Formula, Symmetry, Case, Method, Remark, Result
rhodium interstitial in amorphous ZnSnO3, -, "charge +3, Fermi level at mid-gap, mean over cells' lowest sites", r2SCAN meta-GGA, not checked against measurements; a learned potential made the glass, insertion energy relative to bulk Rh -0.52 eV; solution energy relative to an isolated Rh atom -5.92 eV
platinum dialuminide, "Fm-3m, No. 225", "Be_Al defect, rich limits set by the pure elements or spontaneous vacancies, ignoring other compounds", PBEsol on r2SCAN geometries, not checked against measurements, dissolution energy of Be from bulk Be (Pt-rich) -0.07 eV; dissolution energy of Be from bulk Be (Al-rich) 1.22 eV
zirconium diboride, "P6/mmm, No. 191", K_Zr defect, PBEsol on r2SCAN geometries, not checked against measurements; may not be converged with the cell's size, dissolution energy of K with elemental bulk K and Zr as reference states 7.38 eV
scandium interstitial in amorphous Si2N2O, -, "charge +1, Fermi level at mid-gap, mean over cells' lowest sites", PBEsol on r2SCAN geometries, not checked against measurements; a learned potential made the glass; the guest binds to a flaw of the glass in some cells; the glass settled further in some cells, insertion energy relative to bulk Sc -1.96 eV; solution energy relative to an isolated Sc atom -6.49 eV